Computed values

At the LDA level, NiCo2Ge2 (No. 187) (remark: not the ground state; doubtful: it includes the strain energy of another functional's geometry) shows an energy of formation of -0.20 eV per atom. At the LDA level, SrCaTi2O6 (I-42m) (remark: doubtful: it includes the strain energy of another functional's geometry) shows an energy of formation of -3.56 eV per atom. According to r2SCAN, Hf2ZrNi (No. 62) has an energy of formation of -0.24 eV per atom. According to HSE06, HfAuAg (No. 129) (remark: doubtful: it includes the strain energy of another functional's geometry) has an energy of formation of -0.31 eV per atom.